Computed values

Calculations on TaNbN in P31m, #157 with MACE-MPA-0 (machine-learned potential) yield an enthalpy of formation of -0.89 eV atom⁻¹.
With GGA-PBEsol, we obtain for WAlS₄ in C2/m, #12 an enthalpy of formation of -0.72 eV atom⁻¹.
Calculations on Nb4B2SnS in P-6m2 with HSE yield an enthalpy of formation of -0.81 eV atom⁻¹.
Calculations on YPb2BiO6 in C2/m with LDA yield an enthalpy of formation of -1.99 eV atom⁻¹.
Calculations on Sr₂In₂Si₂PN₅ in P1, #1 with r²SCAN+SOC yield an enthalpy of formation of -0.78 eV atom⁻¹.
With r²SCAN+D3(BJ)-ATM+SOC, we obtain for CsKSe6At2 in R3 (remark: doubtful: it includes the strain energy of another functional's geometry) an enthalpy of formation of -0.31 eV atom⁻¹.
With r²SCAN+rVV10, we obtain for HfPdCuIn in F-43m, #216 an enthalpy of formation of -0.50 eV atom⁻¹.
Calculations on Au₃PtGa₄ in P4/mmm, #123 with PET-OMat-S (machine-learned potential) yield an enthalpy of formation of -0.17 eV atom⁻¹.
Calculations on NaSr2TlCl6 in R3 with PET-OMAD-S (machine-learned potential) yield an enthalpy of formation of -2.05 eV atom⁻¹.
With HSE, we obtain for Cu2HgSiSe4 in I-42m an enthalpy of formation of -0.42 eV atom⁻¹.
Calculations on In₄TeSe₂S in Pm, #6 with HSE06+D3(BJ) yield an enthalpy of formation of -0.55 eV atom⁻¹.
Calculations on CsYO₂ in P6₃/mmc, #194 with TM yield an enthalpy of formation of -2.78 eV atom⁻¹.
With r²SCAN+rVV10, we obtain for HfRuCoP₂ in I-4m2, #119 an enthalpy of formation of -0.80 eV atom⁻¹.
Calculations on SrAgBi in P-6m2, #187 with HSE yield an enthalpy of formation of -0.65 eV atom⁻¹.
Calculations on ScPtCu in I4mm with r²SCAN yield an enthalpy of formation of -0.79 eV atom⁻¹.
Calculations on Al₃P₂As in C222, #21 with r²SCAN+SOC yield an enthalpy of formation of -0.71 eV atom⁻¹.
Calculations on TlInCl₄Br₂ in P1, #1 with vdW-DF-cx yield an enthalpy of formation of -1.08 eV atom⁻¹.
Calculations on Cs4Sn4Br5Cl7 in Pm with HSE yield an enthalpy of formation of -1.43 eV atom⁻¹.
Calculations on Rb3K3Hg3TeSe2 in Imm2 with r²SCAN yield an enthalpy of formation of -0.91 eV atom⁻¹.
With r²SCAN, we obtain for In₂AlGaTe₃Se in Cm, #8 an enthalpy of formation of -0.47 eV atom⁻¹.
With PET-OMat-S (machine-learned potential), we obtain for Ga₅AlPN₅ in P3m1, #156 an enthalpy of formation of -0.52 eV atom⁻¹.
Calculations on BeCd₂ZnTe₄ in R3m, #160 with PET-OMAD-S (machine-learned potential) yield an enthalpy of formation of -0.32 eV atom⁻¹.
Calculations on Fr2NbSeCl5 in I4mm with r²SCAN+D3(BJ)-ATM (remark: doubtful: it includes the strain energy of another functional's geometry) yield an enthalpy of formation of -1.85 eV atom⁻¹.
With r²SCAN, we obtain for Ca₄Au₂AsP in P2/m, #10 an enthalpy of formation of -1.05 eV atom⁻¹.